α-cristobalite SiO2(101) with 2.4 OSiMe3 and 2.4 OH per nm², intact adsorbed benzaldehyde, coverage 0.61 per nm² by r²SCAN on r²SCAN+rVV10 geometries (remark: one of several forms of this termination; at best metastable, as a reacted form is lower) → vacuum level with the adsorbate relative to that of the adsorbate-free surface -0.42 eV